Simulation summary

ScYAl₂N₄ (Pm) | PBE | average distance from the Y site to its 4 nearest neighbors 2.202 Å